HSE predicts that the complex formed by a substitutional Zn impurity at the Al site and a H interstitial defect in corundum (Al2O3) (charge +1, spin 1/2, about C1 symmetry, nucleus: O with 4 Al at 1.88 to 2.04 Å, 2.45 Å from the atom with the most spin) has a ¹⁷O principal hyperfine coupling constant (smallest in magnitude) of 5.67 MHz, an intermediate-magnitude principal value of the ¹⁷O hyperfine tensor of 5.80 MHz, a largest-magnitude principal value of the ¹⁷O hyperfine tensor of -79.9 MHz and a core spin-polarisation contribution to A_iso(¹⁷O) of 23.8 MHz. HSE predicts that Ga on Zr's site next to N on O's site in monoclinic ZrO2 (P21/c) (charge +3, spin 1/2, on the O site with 3 Zr at a mean 2.09 Å, about C1 symmetry, nucleus: O with 1 N at 1.35 Å and 2 Zr at 2.19 to 2.31 Å, 1.35 Å from the atom with the most spin) has a ¹⁷O principal hyperfine coupling constant (smallest in magnitude) of 9.17 MHz, an intermediate-magnitude principal value of the ¹⁷O hyperfine tensor of 11.6 MHz, a largest-magnitude principal value of the ¹⁷O hyperfine tensor of -55.9 MHz and a core spin-polarisation contribution to A_iso(¹⁷O) of 15.7 MHz.